According to PBE, a (100) slab of t-hafnium oxide (19.7 Å thick layer) has a γ<sub>surf</sub> of 1.06 J/m^2.